formula; system; theory; remark; result
Cu(100) whose terrace holds 1.0 Cl atoms per nm²; etch step *CuCl + *Cl → CuCl2(g) (the Cu is an adatom, and takes Cl from the terrace), cell area 1.01 nm²; r2SCAN+rVV10; the open-shell product is less sure; ΔE_ZPE for the reaction to the separated products -0.01 eV
amorphous-phase AlOF; ligand transfer F* + Sn(acac)2 → acac* + SnF(acac), which hands acac to a top Al atom (originally bonded to 4 F and 2 O), cell area 1.39 nm²; r2SCAN+rVV10; "one site of one small amorphous model; the product has a lower form; the starting site has a lower form"; zero-point energy correction to the reaction energy, from separated reactants to separated products -0.01 eV